DFT results

[r²SCAN+rVV10] cadmium oxide (100) [Fm-3m] on a titanium dioxide (100) [P4_2/mnm] substrate: work of interfacial separation = 0.763 J m⁻², shortest interatomic distance across the interface = 1.74 Å, dipole-induced potential shift at the interface = -1.74 eV
[DFT (r2SCAN)] Al0.5Si0.5O1.27N0.32/4H-SiC (remark: a learned potential made the glass): mass density of the insulator = 2.52 g/cm³, insulator's high-frequency relative permittivity ε_∞ = 2.60
[HSE06 with r²SCAN's spin-orbit shift] tungsten sulfoselenide/phosphorene van der Waals heterostructure: calculated E_g(phosphorene) = 1.55 eV, calculated E_g(WSeS) = 1.90 eV
[HSE06 + spin-orbit coupling] In0.375Ga0.625As0.875Sb0.125/In0.625Al0.1875Ga0.1875As heterostructure, pseudomorphic on InP(001): CBO (In0.625Al0.1875Ga0.1875As relative to In0.375Ga0.625As0.875Sb0.125) = 0.0891 eV, VBO (In0.375Ga0.625As0.875Sb0.125 relative to In0.625Al0.1875Ga0.1875As) = 0.266 eV, calculated E_g(In0.375Ga0.625As0.875Sb0.125) = 0.502 eV, calculated E_g(In0.625Al0.1875Ga0.1875As) = 0.856 eV
[r²SCAN+rVV10] ML germanium selenide supported on Nb2CS2: work per unit area to rigidly separate the interface = 0.399 J m⁻², height of the monolayer above the substrate surface = 3.10 Å, contact work function = 5.80 eV, vacuum level shift on adding the 2D layer = -0.663 eV
[DFT (r2SCAN)] Hf5Ti2CuAl (space group Cmmm): net magnetization = 0.0 μB/atom
[r²SCAN with HSE06 band edges] Tb on AlAs(110) (remark: this method failed a lab check: a barrier's change between two contacts on one III–V crystal; this method failed a lab check: a barrier's change between two nitrides or other such compounds on Si or Ge; 4f levels left out): n-type Schottky barrier height = 0.516 eV, p-type Schottky barrier height = 1.48 eV
[r²SCAN+rVV10 with HSE06 band edges] magnesium germanium arsenide (100) [I-42d]/barium orthotitanate (010) [P2_1/c]: VBO (MgGeAs2 relative to Ba2TiO4) = 2.55 eV, CBO (MgGeAs2 relative to Ba2TiO4) = -1.70 eV